Calculations on HfRbCsCl₆ (F4̄3m) with hybrid DFT (HSE06) yield a theoretical minimum direct band gap of 5.55 eV and a theoretical electronic band gap Eg with SOC included of 5.45 eV.

Calculations on AuKF₆ (R3̄) with hybrid DFT (HSE06) yield a theoretical minimum direct band gap of 4.46 eV.

Calculations on Hf₂CN₄ (P3̄m1) with hybrid DFT (HSE06) yield a theoretical minimum direct band gap of 3.87 eV and a theoretical electronic band gap Eg with SOC included of 3.53 eV.

Calculations on tetragonal WBaO₄ with hybrid DFT (HSE06) yield a theoretical minimum direct band gap of 6.39 eV.

Calculations on Rb3GaO3 (C2/m) with hybrid DFT (HSE06) yield a theoretical minimum direct band gap of 4.03 eV, a theoretical density of 4.37 g/cm³ and an energy above the lowest-energy combination of other phases of -25 meV per atom.

Calculations on BaSiF₆ (R3̄m) with hybrid DFT (HSE06) yield a theoretical minimum direct band gap of 10.30 eV.

Calculations on VKF₆ (R3̄) with hybrid DFT (HSE06) yield a theoretical minimum direct band gap of 5.11 eV.

With HSE06+D3, we obtain for GaTlNH (P3m1) (without spin polarization) a theoretical minimum direct band gap of 1.12 eV and a theoretical density of 7.68 g/cm³.